With rev-vdW-DF2, we obtain for the ALD surface step H2* + O* → OH* + H* on Ru(10-15) with 8.9 nm⁻² of preadsorbed O (1.35 nm² surface supercell) (remark: this method missed its lab check on clean surfaces' barriers; the layer rearranges into a higher form than its reference, and a lower one may exist; the search may have missed a lower arrangement of the layer) a reaction barrier referenced to the separately adsorbed reactants of 0.39 eV, a reverse reaction barrier with respect to separately adsorbed products of 1.23 eV and a change in apparent activation energy relative to the clean surface, both measured from the gas phase of 1.23 eV. With r2SCAN+rVV10//rev-vdW-DF2, we obtain for Ta(NH)F2* + H* → Ta(NH)F* + HF* on the N-terminated ε-TaN(10-11) surface (remark: the same calculation in rev-vdW-DF2 missed its lab check; freeing the products takes more than this barrier; only an estimate, as no saddle converged; a reactant or product has no intact minimum) a reaction barrier referenced to the separately adsorbed reactants of 3.17 eV.